First-principles data

DFT (r2SCAN) gives a neutral Zn vacancy in CaZnSbH (space group P3m1) (36-atom cell) an average outward relaxation of the first-neighbor shell around the defect of 0.162 Å and a maximum host-atom displacement of 0.260 Å.
DFT (r2SCAN) predicts that a neutral missing Sb atom in Al<sub>3</sub>PAsSb (space group C222<sub>1</sub>, no. 20) (cell size N<sub>atoms</sub> = 24) has an average outward relaxation of the first-neighbor shell around the defect of -0.280 Å and a maximum host-atom displacement of 0.430 Å.
hybrid DFT (HSE06) predicts that a neutral O vacancy (site 1 of 4) in Cd3Sn3WO12 (space group R3) (38-atom cell) has an average outward relaxation of the first-neighbor shell around the defect of 0.016 Å and a maximum host-atom displacement of 0.533 Å.
DFT (r2SCAN) gives a neutral missing Pt atom in TiPtPd (space group Pnma, no. 62) (cell size N<sub>atoms</sub> = 24) an average outward relaxation of the first-neighbor shell around the defect of -0.053 Å and a maximum host-atom displacement of 0.244 Å.
DFT (r2SCAN) gives a neutral Ir-on-Ga antisite defect in Ti<sub>5</sub>IrGa<sub>2</sub> (space group I4/mmm, no. 139) (cell size N<sub>atoms</sub> = 32) an average outward relaxation of the first-neighbor shell around the defect of -0.002 Å and a maximum host-atom displacement of 0.075 Å.
DFT (r2SCAN) predicts that a neutral missing Ti atom in Ti<sub>2</sub>WNi (space group Fm-3m, no. 225) (cell size N<sub>atoms</sub> = 32) has an average outward relaxation of the first-neighbor shell around the defect of -0.064 Å and a maximum host-atom displacement of 0.153 Å.
hybrid DFT (HSE06) predicts that a neutral tungsten vacancy (V_W) (5-fold site) in W2CrTeO12 (space group P1) (32-atom host supercell) has an average outward relaxation of the first-neighbor shell around the defect of 0.025 Å and a maximum host-atom displacement of 0.181 Å.
DFT (r2SCAN) gives a neutral missing As atom in AlB<sub>3</sub>P<sub>3</sub>As (space group Pm, no. 6) (cell size N<sub>atoms</sub> = 32) an average outward relaxation of the first-neighbor shell around the defect of -0.193 Å and a maximum host-atom displacement of 0.924 Å.
DFT (r2SCAN) predicts that a neutral Mo-on-Cu antisite defect (next to 9 Al and 3 Mo) in NbMoCu<sub>2</sub>Al<sub>8</sub> (space group P312, no. 149) (cell size N<sub>atoms</sub> = 36) has an average outward relaxation of the first-neighbor shell around the defect of 0.021 Å and a maximum host-atom displacement of 0.135 Å.
DFT (r2SCAN) predicts that a neutral missing Nb atom (site 1 of 2) in Nb<sub>3</sub>CN<sub>2</sub> (space group R32, no. 155) (cell size N<sub>atoms</sub> = 48) has an average outward relaxation of the first-neighbor shell around the defect of 0.070 Å and a maximum host-atom displacement of 0.109 Å.
DFT (r2SCAN) gives a neutral Ga-on-Ni antisite defect in Ca<sub>3</sub>Ni<sub>2</sub>Ga<sub>3</sub> (space group P-1, no. 2) (cell size N<sub>atoms</sub> = 32) an average outward relaxation of the first-neighbor shell around the defect of 0.078 Å and a maximum host-atom displacement of 0.302 Å.
r2SCAN+D3(BJ) gives a neutral missing Se atom (site 3 of 6) in ZrTiSe<sub>3</sub>Te (space group Pm, no. 6) (cell size N<sub>atoms</sub> = 24) an average outward relaxation of the first-neighbor shell around the defect of 0.162 Å and a maximum host-atom displacement of 0.198 Å.
DFT (r2SCAN) gives a neutral F vacancy (5-fold site) in Fr2CuF5 (space group P4/mmm) (32-atom cell) an average outward relaxation of the first-neighbor shell around the defect of 0.218 Å and a maximum host-atom displacement of 0.218 Å.
hybrid DFT (HSE06) predicts that a neutral Te-on-Zn antisite defect (site 2 of 3) in Mg<sub>3</sub>Zn<sub>3</sub>S<sub>2</sub>Te<sub>4</sub> (space group Cm, no. 8) (cell size N<sub>atoms</sub> = 36) has an average outward relaxation of the first-neighbor shell around the defect of 0.312 Å and a maximum host-atom displacement of 0.448 Å.
r2SCAN+rVV10 gives a neutral missing S atom (site 7 of 8) in SnNb<sub>2</sub>MoS<sub>8</sub> (space group P3m1, no. 156) (cell size N<sub>atoms</sub> = 36) an average outward relaxation of the first-neighbor shell around the defect of 0.339 Å and a maximum host-atom displacement of 1.511 Å.
DFT (r2SCAN) gives a neutral missing Rb atom (6-fold site) in Rb<sub>4</sub>IrO<sub>4</sub> (space group C2/m, no. 12) (cell size N<sub>atoms</sub> = 36) an average outward relaxation of the first-neighbor shell around the defect of 0.204 Å and a maximum host-atom displacement of 0.278 Å.
DFT (r2SCAN) predicts that a neutral missing Si atom (5-fold site) in ThOsSi<sub>3</sub> (space group I4mm, no. 107) (cell size N<sub>atoms</sub> = 25) has an average outward relaxation of the first-neighbor shell around the defect of 0.166 Å and a maximum host-atom displacement of 0.253 Å.
DFT (PBEsol) predicts that a neutral W vacancy in WCr2 (space group Fd-3m) (24-atom cell) has an average outward relaxation of the first-neighbor shell around the defect of -0.038 Å and a maximum host-atom displacement of 0.051 Å.
DFT (r2SCAN) gives a neutral chlorine vacancy (V_Cl) in Cs2RuCl2Br4 (space group I4/mmm) (36-atom host supercell) an average outward relaxation of the first-neighbor shell around the defect of 0.316 Å and a maximum host-atom displacement of 0.316 Å.
DFT (r2SCAN) gives a neutral missing N atom (next to 2 In, 2 Sc and 2 Y) in YScIn<sub>2</sub>N<sub>4</sub> (space group P2<sub>1</sub>/m, no. 11) (cell size N<sub>atoms</sub> = 32) an average outward relaxation of the first-neighbor shell around the defect of -0.001 Å and a maximum host-atom displacement of 0.232 Å.
DFT (r2SCAN) predicts that a neutral missing Pt atom in Pt<sub>2</sub>CuGa (space group I4/mmm, no. 139) (cell size N<sub>atoms</sub> = 32) has an average outward relaxation of the first-neighbor shell around the defect of -0.056 Å and a maximum host-atom displacement of 0.085 Å.
DFT (r2SCAN) gives a neutral missing Ga atom (5-fold site) in La<sub>2</sub>Au<sub>4</sub>Ga<sub>3</sub>Sb (space group P-4m2, no. 115) (cell size N<sub>atoms</sub> = 30) an average outward relaxation of the first-neighbor shell around the defect of -0.422 Å and a maximum host-atom displacement of 2.017 Å.
DFT (PBEsol) gives a neutral Zr-on-Ag antisite (site 1 of 2) in K2Ag2ZrS4 (space group C2) (36-atom cell) an average outward relaxation of the first-neighbor shell around the defect of -0.055 Å and a maximum host-atom displacement of 0.150 Å.
DFT (PBEsol) predicts that a neutral Ge-on-Se antisite defect (next to 3 In and 1 Sn) in SnGeIn<sub>4</sub>Se<sub>8</sub> (space group R3m, no. 160) (cell size N<sub>atoms</sub> = 28) has an average outward relaxation of the first-neighbor shell around the defect of -0.117 Å and a maximum host-atom displacement of 0.353 Å.